Calculated properties

According to WC, half-Heusler ScAuSn (remark: doubtful: the gap is so narrow that the bands may be crossed or inverted) has a computed smallest direct gap of 1.347 eV.

At the HSE06+D3(BJ) level, TiSnS4 (No. 156) (biaxially strained by -3% in the (0001) plane) shows a computed smallest direct gap of 1.263 eV.

In experiments on unstrained LaZnPO (P4/nmm), the band gap is 1.5 eV (approximate). According to r2SCAN+D3(BJ), LaZnPO (No. 166) (ε_[11-20] = -4.5%, uniaxial) has a computed smallest direct gap of 1.357 eV.

According to DD-r2SCANH, Ba2MgSb2 (No. 36) (at the lattice parameters of Ba2MgBi2) has a computed smallest direct gap of 1.806 eV.